Formula; Symmetry; Theory; Result
Ba₆RhS₂I₃; C2/m, monoclinic; r2SCAN+rVV10; magnetic moment 0.15 Bohr magnetons per atom
MgIn₂F₄; I4/mmm, tetragonal; r2SCAN; "conduction-band effective mass parallel to the ab plane 0.34 m_e; electron effective mass along c 0.66 m_e"